DFT results

crystal  space group  theory  ε_s
Mg2Zn2STe3  Cm  r2SCAN meta-GGA  9